Calculations on an O atom (bonded to 3 In and 1 Zn; 2.95 Å from the defect) at an O vacancy (charge 0; the missing O was bonded to 1 In and 3 Zn; nearest metals In at 1.5 Å, Zn at 1.8 Å, Zn at 1.9 Å, Zn at 2.6 Å and Zn at 3.0 Å) in a-In–Ga–Zn–O with cation ratio In:Ga:Zn = 5:1:6 with r²SCAN (remark: such values missed their lab check; a learned potential made the glass) yield a C_Q (e²qQ/h) of ¹⁷O of 2.92 MHz and a η (EFG) of 0.68.